DFT results

Crystal & Space group & Case & Method & Remark & Result \\
\hline
BaPbZr2O6 & Amm2 & - & MACE-MPA-0+D3(BJ) (machine-learned potential) & - & lowest optical phonon frequency at Γ (imaginary shown as negative) -38.22 cm⁻¹ \\
Ruddlesden-Popper Ba$_2$ZrO$_4$ & - & - & DFT-HSE06 & - & calculated energy gap 4.63 eV \\
MgHfO$_3$ & P4mm & same cell size and shape as MgTiO$_3$ & PBEsol0 & - & calculated energy gap 4.21 eV \\
ZrPtS$_4$ & P2/m & [010]–[001] shear strain: +4.5% & PBE+D3(BJ) & - & average nearest-neighbor distance ⟨d$_{NN}$⟩ 2.447 Å; minimum first-shell coordination distance d$_{min}$ of Zr 2.542 Å; distance from Zr to its farthest first-shell neighbor 2.568 Å \\
MoIrSi & F-43m & - & DFT-PBE & - & bulk modulus B$_0$ 219 GPa \\
ZrWSe$_2$S$_2$ & P3m1 & - & DFT (LDA) & doubtful: it includes the strain energy of another functional's geometry & formation energy per atom -1.01 eV atom⁻¹ \\
EuNiSb & Pnma & - & PBE+U & - & unit-cell parameter a 7.666 Å; lattice parameter b 4.595 Å; unit cell dimension c 7.636 Å \\
TiIrO$_4$ & Cmmm & - & MACE-MPA-0 (machine-learned potential) & - & V/N 11.1 Å³ per atom \\
Cd2SeTe & R3m & - & HSE06@PBE & - & calculated minimum direct band gap 0.799 eV \\
Mo3ReS8 & Pmm2 & -3% (010) biaxial strain, out-of-plane dimension fixed & GFN1-xTB (tight binding) & doubtful: it relaxed to a cell whose proportions differ from the given one's by over 8% & density of states within about 0.4 eV of the Fermi energy 0.234 states/eV per atom; strain energy 19.08 meV/atom; average in-plane stress (tensile positive) -5.894 GPa \\
YPtSb & F-43m & +2% biaxial strain in the (001) plane & PET-OMat-S (machine-learned potential) & without LO-TO splitting & maximum zone-center phonon frequency (no LO-TO splitting) 178 cm⁻¹ \\
SrCa$_2$F$_6$ & P$\bar{3}$m1 & (0001)-plane biaxial strain: -1.2% & HSE06@PBE & - & calculated minimum direct band gap 9.555 eV \\